First-principles data

formula, symmetry, system, method, result
AgAl6O9, "P2/m, No. 10", -, r²SCAN, formation energy -3.0 eV per atom
Ta2MoN5, Cmcm, (110) surface, r²SCAN+rVV10, work function 4.4 eV